Within r2SCAN, As$_{2}$RuZr$_{6}$ in #189 is found to have a lightness in the CIE L*a*b* color space of 78, an a* of 1, a CIELAB b* of 3 and a chroma in the CIE L*a*b* colour space of 3. C$_{3}$Mn$_{7}$ in #62 was studied in r2SCAN, where its lightness in the CIE L*a*b* color space equals 77, its a* equals -1, its CIELAB b* equals 1 and its chroma in the CIE L*a*b* colour space equals 1. HfRu$_{3}$Sc$_{2}$ in #164 was studied in r2SCAN, where its lightness in the CIE L*a*b* color space equals 73, its a* equals -5, its CIELAB b* equals 3 and its chroma in the CIE L*a*b* colour space equals 6. BSi$_{3}$V$_{5}$ in #193 was studied in r2SCAN, where its lightness in the CIE L*a*b* color space equals 77, its a* equals -2, its CIELAB b* equals 6 and its chroma in the CIE L*a*b* colour space equals 6. SeSn$_{3}$Te$_{2}$ in #71 was studied in r2SCAN+rVV10, where its lightness in the CIE L*a*b* color space equals 88, its a* equals 0.00, its CIELAB b* equals 2 and its chroma in the CIE L*a*b* colour space equals 2. Ga$_{4}$Pd$_{2}$Zr$_{3}$ in #12 was studied in r2SCAN, where its lightness in the CIE L*a*b* color space equals 76, its a* equals 0.00, its CIELAB b* equals 2 and its chroma in the CIE L*a*b* colour space equals 2. C40 vanadium digermanide in #181 was studied in r2SCAN, where its lightness in the CIE L*a*b* color space equals 77, its a* equals 2, its CIELAB b* equals 3 and its chroma in the CIE L*a*b* colour space equals 3. Within r2SCAN, La$_{6}$NOSi$_{2}$ in #225 is found to have a lightness in the CIE L*a*b* color space of 75, an a* of -1, a CIELAB b* of 5 and a chroma in the CIE L*a*b* colour space of 5.